## V_O in amorphous In-Zn-O (In:Zn = 1:2 at. ratio), sample #5, 156 atoms
HSE06 results
remark: a learned potential made the glass; not checked against measurements; the highest saddle's energy is only estimated
long-range migration barrier from the deepest site (charge +2): 1.11 eV

## H at an interstitial site in amorphous In-Ga-Zn oxide (In:Ga:Zn = 2:3:1 at. ratio), average over samples
HSE06 results
remark: a learned potential made the glass; the activation energy is too high, to judge by measurements
long-range migration barrier from the deepest site (charge +1): 1.43 eV

## interstitial H in amorphous In-Ga-Zn oxide (In:Ga:Zn = 3:1:1), 168-atom sample no. 5
DD-PBE0 results
remark: a learned potential made the glass; the activation energy is too high, to judge by measurements; the highest saddle's energy is only estimated
long-range migration barrier from the deepest site (charge +1): 1.35 eV

## V_O in amorphous In-Zn-O (In:Zn = 2:1 at. ratio), sample #1, 168 atoms
HISS results
remark: a learned potential made the glass; not checked against measurements
long-range migration barrier from the deepest site (charge +2): 0.99 eV